Simulation summary

- orthorhombic TaCo<sub>5</sub> [No. 65], AFM, alternating (100) planes: GAM net magnetic moment 0.00 μB per atom
- tetragonal CsSn<sub>2</sub>Br<sub>5</sub> [No. 140], +1.5% axial strain in the [110] direction: r²SCAN (remark: doubtful) hole mass (harmonic mean over directions) 1.920 m_e